First-principles data

CH3Cl* on γ-TiAl(110) with Al termination / rev-vdW-DF2 / shortest Cl-Al distance (adsorbate Cl, surface Al): 2.79 Å / intra-adsorbate C–H bond length: 1.09 Å / intra-adsorbate C–Cl bond length: 1.81 Å
Al(CH3CH(CH2)CH3)3Cl adsorbed on Al-terminated θ-CuAl2(001) / rev-vdW-DF2 / shortest Cl-Al distance (adsorbate Cl, surface Al): 2.35 Å / longest aluminum-carbon bond length in the adsorbate: 2.05 Å / longest C–C bond in the adsorbed species: 1.54 Å / intra-adsorbate Al–Cl bond length: 2.40 Å
adsorbed Cl atom on the Al-terminated RuAl(100) surface precovered with 5.6 CH3/nm², slab area 1.07 × 10⁻¹⁴ cm² per cell / rev-vdW-DF2 / shortest Cl-Al distance (adsorbate Cl, surface Al): 2.43 Å
TiCl4 on unpassivated NiAl(110), associative (non-dissociative) adsorption at 1.08 nm⁻² / r2SCAN+rVV10 / shortest adsorbate–surface Cl–Al distance: 2.44 Å / shortest adsorbate–surface Ti–Ni distance: 2.24 Å / largest Ti-Cl bond length change upon adsorption: 0.206 Å